First-principles data

Calculations on ScTiAg intermetallic in #129 with r²SCAN yield a formation energy of -0.07 eV per atom.

With AM05, we obtain for A15 V$_{3}$Ge a density of states within about 0.2 eV of the Fermi level of 1.511 states/eV per atom.

With LDA, we obtain for the barium scandium fluoride BaScF$_{5}$ in #123 (remark: doubtful: it includes the strain energy of another functional's geometry) a formation energy of -4.14 eV per atom.

Calculations on Be$_{2}$GeSiP$_{4}$ in #82 with HSE06 yield a formation energy of -0.40 eV per atom.

With LDA, we obtain for the barium magnesium zinc selenide Ba$_{6}$MgZnSe$_{8}$ in #155 a calculated smallest direct gap of 1.611 eV.

Calculations on GeCdSn$_{2}$SbAs$_{3}$ in #8 with PBEsol yield a volume of 28.9 Å³ per atom.

With LDA, we obtain for the rubidium potassium thallium bromide RbKTl$_{2}$Br$_{4}$ in #10 a formation energy of -1.46 eV per atom.

With HSE06, we obtain for InAl$_{3}$As$_{2}$Sb$_{2}$ in #160 (-3% (0001) biaxial strain) a lowest optical phonon at the zone centre (negative if imaginary) of 41.66 cm⁻¹.

Calculations on SrCaAu$_{2}$Sn$_{2}$ intermetallic in #164 with PBEsol yield a volume of 24.7 Å³ per atom.

With MS0, we obtain for the yttrium iridium silver carbide Y$_{2}$IrAgC in #123 a formation energy of -0.55 eV per atom.

With HSE06, we obtain for tungsten diarsenide in #12 (ε_[010] = +1%, uniaxial) a lowest optical phonon at the zone centre (negative if imaginary) of 123.3 cm⁻¹.

Calculations on the barium iridium zinc nitride Ba$_{2}$IrZnN in #123 (ε_[110] = -2%, uniaxial) with HISS (remark: without LO-TO splitting) yield a highest zone-center phonon frequency of 811 cm⁻¹.

With r²SCAN, we obtain for the strontium calcium hafnium nitride SrCaHf$_{2}$N$_{4}$ in #99 (+0.8% (001) biaxial strain) a lattice constant a of 4.017 Å, a lattice constant c of 8.096 Å, a density of 6.873 g/cm³, a mean distance to the nearest neighbour of 2.131 Å, a shortest distance from Hf to its first shell of neighbours of 1.985 Å and a longest distance from Hf to its first shell of neighbours of 2.156 Å.

Calculations on the barium ruthenium iridium arsenide BaRuIrAs$_{2}$ in #119 with PET-OMAD-S (machine-learned potential) yield a formation energy of -0.67 eV per atom.

With PBEsol, we obtain for the magnesium zinc oxide Mg$_{3}$ZnO$_{4}$ in #47 (-1.2% (001) biaxial strain) a volume of 9.3 Å³ per atom.

Calculations on the magnesium zirconium sulfide Mg$_{6}$ZrS$_{8}$ in #225 with PBEsol yield a bulk modulus of 67 GPa.